DFT results

formula & symmetry & system & functional & remark & theoretical band gap [eV] & lab value \\
\hline
PdICl & P2$_1$2$_1$2 & - & HSE06 & - & 1.4 & - \\
TmInO$_3$ & R32 & - & HSE06 & 4f levels left out & 4.2 & - \\
RbYS$_4$ & P4/nbm & - & HSE06 & - & 2.0 & - \\
half-Heusler LiCaAs & - & - & r2SCAN+rVV10 & - & 2.1 & - \\
Lu$_2$NiHfO$_6$ & P2$_1$/c & - & r2SCAN+U & - & 4.2 & - \\
YTiCl$_7$ & R3 & - & r2SCAN+D4 & - & 1.7 & - \\
As3SeCl & P31m & - & HSE06 & - & 1.3 & - \\
eitelite Na$_2$Mg(CO$_3$)$_2$ & - & - & r²SCAN & - & 5.3 & - \\
BaPtO2 & Cmcm, no. 63 & - & HSE06 & - & 3.5 & - \\
lithium tetrafluoroaluminate (LiAlF$_4$) & I$\bar{4}$m2 & - & DD-r2SCANH & - & 14.5 & - \\
lithium lutetium fluoride (LiLuF$_4$) & I4$_1$/a & - & HSE06 & - & 10.2 & band gap = 11.0 eV (scheelite) \\
Ra2AcAsO6 & Fm-3m & - & r2SCANh & - & 5.2 & - \\
La$_2$MgZrO$_6$ & Fm$\bar{3}$m & - & HSE06 & - & 4.2 & - \\
Pb$_2$MgF$_6$ & P2$_1$ & - & HSE06 & - & 6.2 & - \\
KGaSe$_2$ & I$\bar{4}$2d & - & HSE06 & - & 2.7 & - \\
Mo$_3$Be$_8$Al & R3m & - & r²SCAN & - & 0.0 & - \\
double perovskite Sr$_2$FeSbO$_6$ & P2$_1$/c & - & GGA-PBE & - & 0.7 & - \\
Mg2GeO4 & Fd-3m & start: r²SCAN & GW (G₀W₀@r2SCAN) & - & 6.6 & Mg2GeO4 (spinel, Fd-3m): optical gap = 5.1 eV (film, spectroscopic ellipsometry) \\
FrRaCrF$_5$ & I4/mmm & - & r2SCAN+U+rVV10 & - & 2.1 & - \\
Ni$_2$Mn$_5$O$_{12}$ & P$\bar{1}$ & - & GGA-PBE & - & 0.7 & - \\
CsLuS$_2$ & R$\bar{3}$m & - & r2SCANh & - & 3.0 & - \\
TlCu$_4$Br$_5$ & I$\bar{4}$ & - & r2SCAN+rVV10 & - & 1.9 & - \\
CsTlO$_2$ & I$\bar{4}$2d & - & HSE06+D3 & - & 1.9 & - \\
Ba2ZrS4 & I4/mmm & - & HSE06 & - & 1.4 & - \\
ordered HgBr$_{0.5}$Cl$_{0.5}$ & I4mm & - & HSE06 & - & 3.0 & - \\
BeO & Fm-3m & - & DD-r2SCANH & - & 12.2 & BeO (P63mc): band gap = 10.6 eV \\
ZrFe$_4$Si$_2$ & Cmmm & - & r²SCAN & - & 0.0 & - \\
lithium zirconium chloride (Li$_2$ZrCl$_6$) & C2/m & spin-unpolarized & r²SCAN & - & 4.0 & - \\
RbCeGa$_8$ & I4$_1$/amd & - & r²SCAN & - & 0.0 & - \\
NbRuSi & P$\bar{6}$2m & - & r²SCAN & - & 0.0 & NbRuSi (TiFeSi type, oI36, Ima2): band gap = 0 eV (a metal, no gap) \\
α-lithium gallate & - & - & HSE06 & - & 5.9 & LiGaO2 (orthorhombic, Pna21): band gap = 5.6 eV \\
Pt$_2$COCl$_4$ & P$\bar{1}$ & - & r2SCAN+D4 & - & 1.8 & - \\